DFT results

r2SCAN ΔSCF on r2SCAN+rVV10 geometries predicts that an N atom (bonded to 5 Ta of the surface) of reacted NF3 (split into N (on Ta) and 3 × F (on Ta)) on clean Ta(110) (surface concentration Γ = 0.81 nm⁻²) (remark: not checked against measurements; other products may be lower) has an E$_{B}$(N 1s) + Φ(adsorbate-free surface) − E$_{B}$(N 1s of N bonded to 3 F in gas-phase NF$_{3}$) of -12.02 eV, a nitrogen 1s chemical shift (initial-state part, relative to nitrogen bonded to 3 F in NF$_{3}$ vapour, after adding the work function of the surface without adsorbates) of -6.79 eV and a final-state (FS) term of the N 1s CLS (ref. N bound to 3 F in NF$_{3}$ gas, adsorbate-free surface WF added) of -5.23 eV.
r2SCAN+rVV10 predicts that Hf-substitutional Sc in freestanding ML 1T-HfS$_{2}$ (remark: depends on the cell's size; such values missed their lab check) has a (+/0) donor level above the valence band of -0.66 eV, a (+/0) donor level below the conduction band of 2.28 eV and a Fermi-level position of the +1/0 charge-state transition, with the vacuum level as zero of -7.37 eV.
HSEsol predicts that the zinc-chlorine pair ($\mathrm{Zn_{Cu}}$–$\mathrm{Cl_{O}}$) in Cu2 O1 (space group No. 224) (ground-state configuration in each charge state) (remark: not checked against measurements) has a V$_{rel}$ (q = 0) of 5.2 Å³, a minimum dE_f/dε over defect orientations for biaxial tensile strain in the (001) plane, charge state 0 of -17 meV/%, a max. slope of formation energy vs. (001) biaxial tensile strain across orientational variants of the defect, charge 0 of -8 meV/%, a dE_f/dε for uniaxial stress ∥ [110] (ε > 0 in tension, q = 0, min. over orientations) of -57 meV/% and a dE_f/dε for uniaxial stress ∥ [110] (ε > 0 in tension, q = 0, max. over orientations) of 47 meV/%.
RPBE on r2SCAN geometries predicts that an iridium-for-silicon substitution in Ni1 Si1 (space group No. 62) (rich limits from the elemental reference phases or the onset of spontaneous vacancy formation, neglecting secondary compound phases) (remark: not checked against measurements) has a defect formation energy of dissolved Ir, Ni-rich chemical potentials, bulk Ir reference of 1.01 eV and a defect formation energy of dissolved Ir, Si-rich chemical potentials, bulk Ir reference of 1.94 eV.